Simulation summary

Within DFT-r2SCAN, LaPdIn$_2$ (Cmcm, orthorhombic) is found to have a magnetic moment per atom of 0.00 Bohr magnetons per atom.
ZrOsGe (P$\bar{6}$2m, hexagonal) was studied in DFT-r2SCAN, where its magnetic moment per atom equals 0.00 Bohr magnetons per atom.
SrZnSbF (P4/nmm, tetragonal) was studied in r2SCAN+rVV10, where its magnetic moment per atom equals 0.00 Bohr magnetons per atom.
Within DFT-r2SCAN, Li4InSbO6 (C2) is found to have a magnetic moment per atom of 0.00 Bohr magnetons per atom.
CaMnO$_3$ (Pnma, orthorhombic) was studied in r2SCAN+U+rVV10, where its magnetic moment per atom equals 0.00 Bohr magnetons per atom.
La$_4$BiTe$_7$ (P$\bar{4}$m2, tetragonal) was studied in r2SCAN+rVV10, where its magnetic moment per atom equals 0.00 Bohr magnetons per atom.
Within HSEsol, NaMgPS4 (I-4) is found to have a magnetic moment per atom of 0.00 Bohr magnetons per atom.
CaIn$_5$O$_8$ (R$\bar{3}$m, rhombohedral) was studied in DFT-r2SCAN, where its magnetic moment per atom equals 0.00 Bohr magnetons per atom.
inverse trirutile Cr2WO6 (P42/mnm) was studied in r2SCAN+U+rVV10, where its magnetic moment per atom equals 0.00 Bohr magnetons per atom.
Fe$_7$Ni$_5$ (P4/mmm, tetragonal) was studied in DFT-r2SCAN, where its magnetic moment per atom equals 1.93 Bohr magnetons per atom.
Within DFT-r2SCAN, YbCd (Pm$\bar{3}$m, cubic) is found to have a magnetic moment per atom of 0.00 Bohr magnetons per atom.
Within DFT-r2SCAN, Cd$_2$ZnSe$_3$ (Imm2, orthorhombic) is found to have a magnetic moment per atom of 0.00 Bohr magnetons per atom.
PbGeO4 (I-4) was studied in DFT-r2SCAN, where its magnetic moment per atom equals 0.00 Bohr magnetons per atom.
Zr$_2$BN (Cmcm, orthorhombic) was studied in DFT-r2SCAN, where its magnetic moment per atom equals 0.00 Bohr magnetons per atom.
tetragonal SnP was studied in DFT-r2SCAN, where its magnetic moment per atom equals 0.00 Bohr magnetons per atom.
Y2MgTe4 (Fd-3m) was studied in DFT-HSE06, where its magnetic moment per atom equals 0.00 Bohr magnetons per atom.
Within DFT-r2SCAN, ordered ZnTe$_{0.25}$S$_{0.75}$ (R3m, rhombohedral) is found to have a magnetic moment per atom of 0.00 Bohr magnetons per atom.
RaSrMgP$_2$ (Cmc2$_1$, orthorhombic) was studied in r2SCAN+rVV10, where its magnetic moment per atom equals 0.00 Bohr magnetons per atom.
Sr$_3$(BO$_3$)As (P6$_3$/mmc, hexagonal) was studied in DFT-r2SCAN, where its magnetic moment per atom equals 0.00 Bohr magnetons per atom.
NbTe$_5$ (Cmcm, orthorhombic) was studied in vdW-DF-cx, where its magnetic moment per atom equals 0.00 Bohr magnetons per atom.
Within DFT-r2SCAN, Ba$_2$SrMoO$_6$ (P2$_1$/c, monoclinic) is found to have a magnetic moment per atom of 0.00 Bohr magnetons per atom.
Sc$_4$CS$_2$ (Cmmm, orthorhombic) was studied in DFT-r2SCAN, where its magnetic moment per atom equals 0.00 Bohr magnetons per atom.
Within r2SCAN+rVV10, Pb2SeS (R-3m) is found to have a magnetic moment per atom of 0.00 Bohr magnetons per atom.
Within r2SCAN+rVV10, SnO (Pca2$_1$, orthorhombic) is found to have a magnetic moment per atom of 0.00 Bohr magnetons per atom.
Within DFT-r2SCAN, YAlSe$_3$ (P2$_1$/c, monoclinic) is found to have a magnetic moment per atom of 0.00 Bohr magnetons per atom.
Within DFT-r2SCAN, Rb$_2$Cr$_2$O$_7$ (C2/c, monoclinic) is found to have a magnetic moment per atom of 0.00 Bohr magnetons per atom.
Within DFT-r2SCAN, Nb$_5$InC$_2$ (Immm, orthorhombic) is found to have a magnetic moment per atom of 0.00 Bohr magnetons per atom.
Within r2SCANh, HgTeO3 (P-1) is found to have a magnetic moment per atom of 0.00 Bohr magnetons per atom.
Within DFT-r2SCAN, CaY$_2$Te$_4$ (P2/m, monoclinic) is found to have a magnetic moment per atom of 0.00 Bohr magnetons per atom.
BaPrBi (I4/mmm) was studied in DFT-r2SCAN (remark: 4f moments left out; the magnetic order is undecided), where its magnetic moment per atom equals 0.23 Bohr magnetons per atom.
Within DFT-r2SCAN, Sc2HfN3 (C2/m) is found to have a magnetic moment per atom of 0.00 Bohr magnetons per atom.
Within DFT-r2SCAN, Sc2MgO (P63/mmc) is found to have a magnetic moment per atom of 0.00 Bohr magnetons per atom.